crystal & space group & method & result & experimental value \\
\hline
orthorhombic PdS2 & Pbca & r2SCAN+rVV10 & formation energy -0.34 eV per atom & formation enthalpy -81.2 kJ/mol (298 K) \\
Ni$_3$Bi$_2$S$_2$ & Pmm2 & r2SCAN+rVV10 & density 8.43 g/cm³; cohesive energy 3.95 eV/atom; states at Fermi level 0.523 per eV per atom & Ni3Bi2S2 (parkerite, Pmc21): density 8.4 g/cm³ \\
Na2Co3S4 & Cm & r²SCAN & density 3.37 g/cm³; energy above competing phases 71 meV/atom; cohesive energy 3.83 eV/atom & - \\
NaLaTc$_2$O$_6$ & R32 & HSE06 & calculated least direct gap 2.70 eV; density 6.36 g/cm³ & - \\